Simulation summary

Crystal  Space group  Case  Functional  Remark  Result
CoSi2  -  (110) film, about 9 Å thick, with V for the outermost Si  DFT-PBEsol  -  electronic density of states near the Fermi level (within about 0.2 eV) 0.750 states/eV per atom
AuCuSn2  P-3m1  (10-10) surface, 7.3 Å film  WC  -  electronic density of states near the Fermi level (within about 0.2 eV) 0.622 states/eV per atom
MnGa  -  (101) film, about 9 Å thick ({111} on the underlying cubic axes), with Al for the outermost Ga  DFT-PBE  -  electronic density of states near the Fermi level (within about 0.2 eV) 0.743 states/eV per atom; spin polarisation near the Fermi level -34.05 %; largest atomic spin magnetic moment 2.918 Bohr magnetons
tetragonal LaC2  I4/mmm  (110) surface, 5.5 Å film  DFT-r2SCAN  -  electronic density of states near the Fermi level (within about 0.2 eV) 0.278 states/eV per atom
WTiO4  #65  (100)-oriented surface, 13.3 Å film  DFT-r2SCAN  -  electronic density of states near the Fermi level (within about 0.2 eV) 0.474 states/eV per atom
ZrSe3  P21/m  sheet, 2 layers  PBE+D3(BJ)  doubtful  electronic density of states near the Fermi level (within about 0.2 eV) 0.082 states/eV per atom
ZrTiSi2  #26  (010)-oriented surface, 15.4 Å film  DFT-PBE  -  electronic density of states near the Fermi level (within about 0.2 eV) 0.632 states/eV per atom
AuAg  -  (11-20) film, about 9 Å thick ({110} on the underlying cubic axes)  DFT-PBE  -  electronic density of states near the Fermi level (within about 0.2 eV) 0.340 states/eV per atom
Zr4CN3  #12  (010)-oriented surface, 6.4 Å film  DFT-r2SCAN  -  electronic density of states near the Fermi level (within about 0.2 eV) 0.597 states/eV per atom
HfMoN2  #187  (11-20)-oriented surface, 7.2 Å film  DFT-PBEsol  doubtful  electronic density of states near the Fermi level (within about 0.2 eV) 0.316 states/eV per atom
Ni3Cu  #139  (100)-oriented surface, 7.1 Å film  DFT-PBE  -  electronic density of states near the Fermi level (within about 0.2 eV) 1.473 states/eV per atom; spin polarisation near the Fermi level -70.30 %; largest atomic spin magnetic moment 0.686 Bohr magnetons
TaAsCl  #160  sheet, 2 layers  DFT-r2SCAN  -  electronic density of states near the Fermi level (within about 0.2 eV) 0.454 states/eV per atom
WGeSi  -  (001) film, about 12 Å thick ({101} on the underlying tetragonal axes), with Ti for the outermost Ge  DFT-PBEsol  -  electronic density of states near the Fermi level (within about 0.2 eV) 0.724 states/eV per atom
TiSn2S4Se2  #12  -  PBE+D3(BJ)  -  electronic density of states near the Fermi level (within about 0.2 eV) 0.194 states/eV per atom
CoAuSi2  #31  (010)-oriented surface, 5.5 Å film  DFT-PBE  -  electronic density of states near the Fermi level (within about 0.2 eV) 0.757 states/eV per atom
FeB-type TiSi  Pnma  (100) surface, 9.7 Å film  BLYP  -  electronic density of states near the Fermi level (within about 0.2 eV) 0.639 states/eV per atom